Calculated properties

- diamond (carbon), S substitutional complexed with a Si substitutional, charge -1, spin 1/2, about Cs symmetry, nucleus: C with 3 C at 1.50 Å and 1 S at 1.97 Å, with the most spin: HSE06 ¹³C hyperfine tensor eigenvalue with the smallest absolute value 166 MHz, intermediate-magnitude principal value of the ¹³C hyperfine tensor 167 MHz, largest-magnitude principal value of the ¹³C hyperfine tensor 287 MHz, core spin-polarisation contribution to the ¹³C Fermi contact term -46.8 MHz
- 4H-SiC [P63mc], Al on Si's site next to Cl on C's site, 4H polytype, charge +1, spin 1/2, on the hexagonal site of C and the hexagonal site of Si, about Cs symmetry, nucleus: C with 4 Si at 1.88 to 1.89 Å, 4.39 Å from the atom with the most spin: HSE06 ¹³C hyperfine tensor eigenvalue with the smallest absolute value 21.8 MHz, intermediate-magnitude principal value of the ¹³C hyperfine tensor 21.8 MHz, largest-magnitude principal value of the ¹³C hyperfine tensor 26.1 MHz, core spin-polarisation contribution to the ¹³C Fermi contact term -0.97 MHz